Simulation summary

Compound & Symmetry & Method & Mean electron mass [m_e] \\
\hline
HfSnCO & #160 & GGA-PBEsol & 0.87 \\